First-principles data

* Cu (space group Fm3̄m), substitutional Co-Ti pair (both on Cu sites), periodic simulation cell of 108 sites: PBEsol on rescaled r²SCAN geometries (remark: the same calculation in r2SCAN missed its lab check on indium's pairs in Cu and Ag; the functionals find different magnetic states) binding energy (of the most stable configuration found, positive if they attract) 0.461 eV